Calculated properties

HSE06 hybrid DFT predicts that CaTbRuH6 (F-43m) has a HSE06 BTE mean free path Λ50 at 50% thermal conductivity accumulation at 300 K of 44.5 nm and a four-phonon scattering rate normalized to the total rate for heat-carrying phonons at 300 K (BTE at the HSE06 level) of 14.0 %.
HSE06 hybrid DFT predicts that CrVMoO7 (P-1, #2) has a HSE06 BTE mean free path Λ50 at 50% thermal conductivity accumulation at 300 K of 19.2 nm and a four-phonon scattering rate normalized to the total rate for heat-carrying phonons at 300 K (BTE at the HSE06 level) of 25.9 %.
HSE06 hybrid DFT gives ScMoO4 (Pbcn) a HSE06 BTE mean free path Λ50 at 50% thermal conductivity accumulation at 300 K of 26.8 nm, a four-phonon scattering rate normalized to the total rate for heat-carrying phonons at 300 K (BTE at the HSE06 level) of 3.1 % and a HSE06 gain in phonon thermal conductivity at 300 K on removing isotope scattering of 1.19 %.
HSE06 hybrid DFT gives Ba2Ta2O7 (Cmcm, #63) a HSE06 BTE mean free path Λ50 at 50% thermal conductivity accumulation at 300 K of 6.5 nm, a HSE06-BTE average κ_lat at 300 K with no isotope scattering of 3.35 W/mK and a four-phonon scattering rate normalized to the total rate for heat-carrying phonons at 300 K (BTE at the HSE06 level) of 7.7 %.